the reaction cyclo[CH(SiH3)CHCHCHCH]* → cyclo[CH(SiH2)CHCHCHCH]* + H* on Si-terminated Mo3Si(110); harmonic transition-state theory on optB88-vdW//rev-vdW-DF2 (remark: the same calculation in rev-vdW-DF2 missed its lab check on barriers); log10 of the forward rate constant in s⁻¹ (200 °C): 11.3; log10 of the forward rate constant in s⁻¹ (300 °C): 11.7; log10 of the forward rate constant in s⁻¹ (400 °C): 12.0; log10 of the reaction probability per collision from the gas (300 °C): 0.0
surface reaction cyclo[CH(O)CH2CH2CHCHCH2CH2CH](ads) → cod(ads) + O(ads) on Rh(111), cod: 1,5-cyclooctadiene; harmonic transition-state theory on optB88-vdW//rev-vdW-DF2 (remark: the same calculation in rev-vdW-DF2 missed its lab check on barriers); log10 of the forward rate constant in s⁻¹ (200 °C): 5.4; log10 of the forward rate constant in s⁻¹ (300 °C): 6.8; log10 of the forward rate constant in s⁻¹ (400 °C): 7.7; log10 of the backward rate constant in s⁻¹ (300 °C, per site at unit coverages): 1.2